monoclinic Sc2Nb4Ga3C3 [#15]
functional: DFT-r2SCAN
plasma frequency: 2.34 eV
rms Fermi velocity: 2.37 ×10⁵ m/s
resistivity times mean free path: 23.1 ×10⁻¹⁶ Ω m²
lowest plasma frequency: 2.04 eV
highest plasma frequency: 2.64 eV
resistivity times mean free path along best axis: 18.1 ×10⁻¹⁶ Ω m²

La7GaBi2N2 [I4/mmm]
functional: r2SCAN+rVV10
plasma frequency: 2.89 eV
rms Fermi velocity: 3.73 ×10⁵ m/s
resistivity times mean free path: 22.8 ×10⁻¹⁶ Ω m²
lowest plasma frequency: 1.55 eV
highest plasma frequency: 3.37 eV
resistivity times mean free path along best axis: 17.2 ×10⁻¹⁶ Ω m²

La6AuIn3 [Pnnm]
functional: DFT-r2SCAN
plasma frequency: 1.44 eV
rms Fermi velocity: 2.02 ×10⁵ m/s
resistivity times mean free path: 52.9 ×10⁻¹⁶ Ω m²
lowest plasma frequency: 1.38 eV
highest plasma frequency: 1.49 eV
resistivity times mean free path along best axis: 49.0 ×10⁻¹⁶ Ω m²

rhombohedral Mg3Rh4Si [#166]
functional: DFT-r2SCAN
plasma frequency: 5.49 eV
rms Fermi velocity: 7.38 ×10⁵ m/s
resistivity times mean free path: 12.4 ×10⁻¹⁶ Ω m²
lowest plasma frequency: 5.30 eV
highest plasma frequency: 5.58 eV
resistivity times mean free path along best axis: 12.0 ×10⁻¹⁶ Ω m²

tetragonal MgFe2Rh4Al [#123]
functional: DFT-r2SCAN
plasma frequency: 4.02 eV
rms Fermi velocity: 9.11 ×10⁵ m/s
resistivity times mean free path: 29.8 ×10⁻¹⁶ Ω m²
lowest plasma frequency: 4.00 eV
highest plasma frequency: 4.02 eV
resistivity times mean free path along best axis: 29.5 ×10⁻¹⁶ Ω m²

hexagonal Sc2InN [#194]
functional: DFT-r2SCAN
plasma frequency: 4.26 eV
rms Fermi velocity: 4.66 ×10⁵ m/s
resistivity times mean free path: 13.6 ×10⁻¹⁶ Ω m²
lowest plasma frequency: 1.88 eV
highest plasma frequency: 5.04 eV
resistivity times mean free path along best axis: 9.90 ×10⁻¹⁶ Ω m²

hexagonal YSc2Zn6 [#191]
functional: DFT-r2SCAN
plasma frequency: 5.13 eV
rms Fermi velocity: 5.82 ×10⁵ m/s
resistivity times mean free path: 11.4 ×10⁻¹⁶ Ω m²
lowest plasma frequency: 4.34 eV
highest plasma frequency: 6.43 eV
resistivity times mean free path along best axis: 7.29 ×10⁻¹⁶ Ω m²

Cu5Au6As [Immm]
functional: DFT-r2SCAN
plasma frequency: 4.90 eV
rms Fermi velocity: 7.06 ×10⁵ m/s
resistivity times mean free path: 15.7 ×10⁻¹⁶ Ω m²
lowest plasma frequency: 4.31 eV
highest plasma frequency: 5.45 eV
resistivity times mean free path along best axis: 13.1 ×10⁻¹⁶ Ω m²

cubic V6IrAs [#200]
functional: DFT-r2SCAN
plasma frequency: 2.52 eV
rms Fermi velocity: 1.84 ×10⁵ m/s
resistivity times mean free path: 15.5 ×10⁻¹⁶ Ω m²

orthorhombic Gd2Pt [#62]
functional: DFT-r2SCAN
plasma frequency: 2.76 eV
rms Fermi velocity: 2.93 ×10⁵ m/s
resistivity times mean free path: 21.3 ×10⁻¹⁶ Ω m²
lowest plasma frequency: 2.31 eV
highest plasma frequency: 3.03 eV
resistivity times mean free path along best axis: 17.1 ×10⁻¹⁶ Ω m²

tetragonal La2MnPt3Ga4 [#115]
functional: DFT-r2SCAN
plasma frequency: 3.13 eV
rms Fermi velocity: 3.45 ×10⁵ m/s
resistivity times mean free path: 19.6 ×10⁻¹⁶ Ω m²
lowest plasma frequency: 2.03 eV
highest plasma frequency: 3.55 eV
resistivity times mean free path along best axis: 15.4 ×10⁻¹⁶ Ω m²

tetragonal NaBa2Ag2 [#127]
functional: DFT-r2SCAN
plasma frequency: 2.69 eV
rms Fermi velocity: 3.91 ×10⁵ m/s
resistivity times mean free path: 29.3 ×10⁻¹⁶ Ω m²
lowest plasma frequency: 2.65 eV
highest plasma frequency: 2.75 eV
resistivity times mean free path along best axis: 29.3 ×10⁻¹⁶ Ω m²

La4Ru2Ag [Cc]
functional: DFT-r2SCAN
plasma frequency: 1.66 eV
rms Fermi velocity: 2.24 ×10⁵ m/s
resistivity times mean free path: 42.4 ×10⁻¹⁶ Ω m²
lowest plasma frequency: 1.39 eV
highest plasma frequency: 1.94 eV
resistivity times mean free path along best axis: 33.8 ×10⁻¹⁶ Ω m²

orthorhombic Zr3Ti2Cu3 [#71]
functional: DFT-r2SCAN
plasma frequency: 2.94 eV
rms Fermi velocity: 2.57 ×10⁵ m/s
resistivity times mean free path: 15.7 ×10⁻¹⁶ Ω m²
lowest plasma frequency: 2.15 eV
highest plasma frequency: 3.51 eV
resistivity times mean free path along best axis: 11.7 ×10⁻¹⁶ Ω m²

hexagonal Mg5Au [#189]
functional: DFT-r2SCAN
plasma frequency: 5.64 eV
rms Fermi velocity: 9.58 ×10⁵ m/s
resistivity times mean free path: 15.6 ×10⁻¹⁶ Ω m²
lowest plasma frequency: 5.16 eV
highest plasma frequency: 6.49 eV
resistivity times mean free path along best axis: 12.6 ×10⁻¹⁶ Ω m²

tetragonal YNbRu2 [#123]
functional: DFT-r2SCAN
plasma frequency: 3.47 eV
rms Fermi velocity: 4.25 ×10⁵ m/s
resistivity times mean free path: 20.3 ×10⁻¹⁶ Ω m²
lowest plasma frequency: 3.18 eV
highest plasma frequency: 3.61 eV
resistivity times mean free path along best axis: 19.0 ×10⁻¹⁶ Ω m²